DFT results

Task: estimate the HSE06//r2SCAN+rVV10 result for the removal of one surface atom as SiBr2(g) on initially bare Si(111), with adatoms and rest atoms (2×2), after adsorbing 7.8 Br per nm² (1.53 nm² cell) (remark: not checked against measurements; a rebuilt layer, which a real surface needn't reach; an upper bound).
Answer: removal energy (at the easiest site found, with any ligands taken from the surface) 3.25 eV